* SnAlLa2 (#38): DFT-r2SCAN ε2^inter(3 eV) 12, ε2^inter(5 eV) 8.8
* Ga2Mn3Lu3Si (#189): DFT-r2SCAN unscreened Drude ħω_p 1.97 eV, energy of the lowest-lying plasmon 15.34 eV, −ε1/ε2 at 633 nm 0.04, absorptance averaged over the solar spectrum in the opaque limit 46 %, VLT (10 nm film) 26 %, average imaginary part of the interband relative permittivity (800–2500 nm) 30